[r2SCAN+SOC] Mg-La-Au-Sn compound Mg2La3Au3Sn [Amm2]: density of electronic states g(E) within roughly 0.2 eV on either side of the Fermi level = 0.560 states/eV per atom
[HSE06] Ti2NiAl3 [P63/mmc], (10-10) surface, 13.2 Å film (remark: doubtful: it includes the strain energy of another functional's geometry): surface energy = 1.82 J m⁻²
[PBEsol] YScSe2 [R3m], neutral Y vacancy, 28-atom cell: density of electronic states g(E) within roughly 0.4 eV on either side of the Fermi level = 0.406 states/eV per atom
[r2SCAN] Pb5Se3Te2 [Immm], neutral v(Pb) center (site 3 of 3), 30-atom simulation cell: computed largest energy gap near the Fermi level = 0.893 eV, computed E_LUMO − E_HOMO = 0.000 eV
[PBEsol] Ba-Sr-Pd compound BaSr2Pd [Cmcm], (001) face, film thickness 5.2 Å: density of electronic states g(E) within roughly 0.2 eV on either side of the Fermi level = 0.991 states/eV per atom
[HSE06] InGa3PAs3(010) [P1], film thickness 6.0 Å: computed Eg = 0.93 eV
[PBEsol+DMFT] CrRh6Pd [P4/mmm]: largest long-lived d-shell local moment in the paramagnetic state = 1.297 Bohr magnetons, largest instantaneous d-shell magnetic moment = 2.502 Bohr magnetons, quasiparticle mass enhancement = 1.507
[r2SCAN+SOC] strontium palladium phosphide (SrPdP) [Amm2]: density of electronic states g(E) within roughly 0.4 eV on either side of the Fermi level = 0.468 states/eV per atom
[PBEsol] ZrTiGe [I4/mmm]: formation enthalpy = -0.81 eV per atom
[vdW-DF-cx] nickel (Ni), Re(Ni) center, 1/27 substitution (remark: doubtful: it includes the strain energy of another functional's geometry): substitution energy = 0.02 eV
[PBEsol] diamond-cubic Ge [Fd-3m]: density of electronic states g(E) within roughly 0.4 eV on either side of the Fermi level = 0.037 states/eV per atom
[SOGGA11] D03 Fe3Ga, W(Fe) center (next to 4 Fe and 4 Ga), 1/24 substitution: density of electronic states g(E) within roughly 0.4 eV on either side of the Fermi level = 1.086 states/eV per atom, degree of spin polarisation around EF = -9.24 %, net spin magnetic moment per cell = 41.3 Bohr magnetons, highest spin moment of any atom = 2.303 Bohr magnetons
[PBEsol] zinc tantalate (ZnTa2O6) [P42/mnm], (100) face, film thickness 4.7 Å: computed Eg = 3.48 eV; vs experiment: bulk ZnTa2O6 (Pbcn): band gap = 4.36 eV
[TM] Cs2NbBr2I4(110) [C2/m], film thickness 13.6 Å (remark: doubtful: it includes the strain energy of another functional's geometry): surface energy = 0.13 J m⁻²
[r2SCAN+rVV10] platinum nickel fluoride (PtNiF2) [R-3m], (11-20) face, film thickness 8.4 Å: computed Eg = 0.00 eV
[HSE06] Nb-Rh compound NbRh [P4/mmm], Na(Rh) center, 1/16 substitution (remark: doubtful): substitution energy = 3.65 eV